Crystal, Symmetry, Method, E_form [eV per atom], experiment
BeCl2, "I2_13, cubic", r2SCAN0, -1.66, BeCl2 (phase not stated): formation enthalpy -496 kJ/mol (298 K)
BaPtSe3, "P6_3/mmc, hexagonal", r²SCAN, -1.10, -
PbMgSc2O5, "Cmcm, orthorhombic", r²SCAN, -2.97, -
KAuI3, "C2/m, monoclinic", r2SCAN+rVV10, -0.72, -
FePd2Cu, "I4/mmm, tetragonal", r²SCAN, -0.17, -
Ag2Be6S7, "I-4m2, tetragonal", GGA-PBE, -0.79, -
Sr8Fe2Sb2S7, C2/m, r2SCAN+rVV10, -1.90, -
Li10Hg2S7, "Fmm2, orthorhombic", r²SCAN, -1.23, -
Gd3GaS6, "Pnnm, orthorhombic", GGA-PBE, -1.65, -
double perovskite Ca2CrMoO6, -, r2SCAN+U, -2.73, -
As2Te3, "Pnma, orthorhombic", r2SCAN+rVV10, 0.04, "As2Te3 (monoclinic, C2/m): formation enthalpy -37.7 kJ/mol (298.15 K)"
LaZnNS, P63mc, r2SCAN+rVV10, -1.43, -